Simulation summary

The (11-20) surface of CsPtF6 (R-3m) (12.0 Å film) was studied in r2SCAN, where its surface formation energy equals 0.1 J/m². Within r2SCAN, the (100) surface plane of Y4Ru3Ni (#139) (thickness t = 7.1 Å) is found to have a surface formation energy of 1.7 J/m². Within HSE06, the (001) surface plane of Sr2CrN3 (#2) (thickness t = 18.1 Å) is found to have a surface formation energy of 0.9 J/m². The (10-10) surface plane of Zr3IrGa5 (#189) (thickness t = 5.7 Å) was studied in HSE06 (remark: doubtful: it includes the strain energy of another functional's geometry), where its surface formation energy equals 1.7 J/m². Within r2SCAN, the (110) surface plane of Ca2GaSi (#38) (thickness t = 8.9 Å) is found to have a surface formation energy of 0.9 J/m². The (111) surface plane of Ca6Mg2O (#225) (thickness t = 5.8 Å) was studied in r2SCAN, where its surface formation energy equals 0.6 J/m². The (11-20) surface plane of CoCu5Sn6 (#148) (thickness t = 10.6 Å) was studied in rVV10 (remark: doubtful: it includes the strain energy of another functional's geometry), where its surface formation energy equals 1.0 J/m². Within PBEsol, the (110) surface plane of Fe3Co3Ni (#107) (thickness t = 5.2 Å) is found to have a surface formation energy of 2.9 J/m². Within PBEsol, the (110) surface of Nb2MoCo (Fm-3m) (8.8 Å film) is found to have a surface formation energy of 2.6 J/m². Within WC, the (010) surface plane of TlSbO4 (#65) (thickness t = 10.8 Å) (remark: doubtful: it includes the strain energy of another functional's geometry) is found to have a surface formation energy of 0.4 J/m². The (111) surface plane of Ni6In2C (#225) (thickness t = 4.3 Å) was studied in PET-OMat-S (machine-learned potential), where its surface formation energy equals 1.3 J/m². The (11-20) surface plane of Sr2CuO2Br (#166) (thickness t = 6.0 Å) was studied in r2SCAN, where its surface formation energy equals 0.7 J/m². The (010) surface plane of LiC2HO2 (#2) (thickness t = 14.1 Å) was studied in r²SCAN+rVV10 (remark: doubtful: it includes the strain energy of another functional's geometry), where its surface formation energy equals 0.4 J/m². The (110) surface plane of gadolinium digermanate (#12) (thickness t = 5.5 Å) was studied in SevenNet-0 (machine-learned potential), where its surface formation energy equals 0.9 J/m². Within r2SCAN, the (001) surface of Y2SnTe4 (C2/m) (6.8 Å film) is found to have a surface formation energy of 1.0 J/m². The (110) surface of CsK2Sb (Fm-3m) (12.1 Å film) was studied in r2SCAN, where its surface formation energy equals 0.3 J/m².